Computed values

With HSE06 on r²SCAN geometries, we obtain for a Ga atom (neighbours O at 1.78, 1.82, 1.89 and 1.94 Å; nearest metal Ga at 2.66 Å; 3.71 Å from the defect) at an O vacancy (charge +2; the missing O was bonded to 2 In and 2 Ga; nearest metals Ga at 1.7 Å, Ga at 2.2 Å, In at 2.5 Å, In at 2.9 Å and Ga at 3.1 Å) in amorphous In-Ga-O with In:Ga = 1:5 (remark: such values missed their lab check; a learned potential made the glass; includes a lasting rearrangement of the glass) a ⁷¹Ga NMR quadrupolar coupling parameter C_Q of -26.5 MHz and an electric field gradient asymmetry parameter of 0.84.